DFT results

With r2SCAN, we obtain for orthorhombic TaHoO3 (space group Ima2) a formation energy of -3.33 eV/atom.
With r2SCAN, we obtain for Sc4RhPt3 (space group Im-3m) a formation energy of -1.24 eV/atom.
With r2SCAN, we obtain for orthorhombic CsAsO3 (space group Cmce) a formation energy of -1.64 eV/atom.
With r2SCANh, we obtain for orthorhombic strontium tellurite (SrTeO3) (space group Pbcn) a formation energy of -2.07 eV/atom.
Calculations on tetragonal Mg2NaKH2F4 (space group P4/mmm) with r2SCAN+rVV10 yield a formation energy of -2.47 eV/atom.
Calculations on cubic ZrRu2Si (space group Fm-3m) with r2SCAN yield a formation energy of -0.79 eV/atom.
Calculations on orthorhombic RhAl5Te3O18 (space group Cmm2) with r2SCAN yield a formation energy of -2.14 eV/atom.
With r2SCAN, we obtain for tetragonal beryllium tungstate (BeWO4) (space group I41/amd) a formation energy of -2.44 eV/atom.
Calculations on ε1-copper germanide (space group Pmmn) with r2SCAN yield a formation energy of 0.01 eV/atom.
Calculations on orthorhombic PtCuCl4 (space group Pbam) with r2SCAN+rVV10 yield a formation energy of -0.65 eV/atom.
With r2SCAN+U, we obtain for orthorhombic VGaK2O4 (space group Pbca) a formation energy of -2.13 eV/atom.
With r2SCAN, we obtain for wurtzite beryllium telluride a formation energy of -0.46 eV/atom.
Calculations on monoclinic UMgLi3O4N (space group Cm) with r2SCAN yield a formation energy of -2.46 eV/atom.
With r2SCAN, we obtain for LiSc2O3 (space group Cmmm) a formation energy of -3.21 eV/atom.
With r2SCAN, we obtain for orthorhombic BeCuSi3 (space group Pmm2) (ISPIN = 1) a formation energy of 0.03 eV/atom.
With r2SCAN+U, we obtain for CoAlB2O6 (space group C2/c) a formation energy of -2.45 eV/atom.
With r2SCAN, we obtain for tetragonal Sn4GaRu2Re (space group P-4n2) a formation energy of -0.03 eV/atom.
With r2SCAN+rVV10, we obtain for orthorhombic Ce2BaRaAs4 (space group Imma) a formation energy of -1.42 eV/atom.
With r2SCAN+rVV10, we obtain for orthorhombic Ag2Dy2Ba3O5Te2 (space group Cmcm) a formation energy of -2.59 eV/atom.
Calculations on orthorhombic AuCaO2 (space group Cmce) with r2SCAN yield a formation energy of -1.71 eV/atom.
Calculations on GaAsSe4 (space group I-4) with r2SCAN+rVV10 yield a formation energy of -0.27 eV/atom.
With PBEsol, we obtain for rhombohedral Ti4C3 (space group R-3m) a formation energy of -0.82 eV/atom.
With r2SCAN+rVV10, we obtain for rhombohedral Be2PoTe (space group R3m) a formation energy of -0.28 eV/atom.
With r2SCAN, we obtain for orthorhombic TiPbRa2O6 (space group Amm2) a formation energy of -2.57 eV/atom.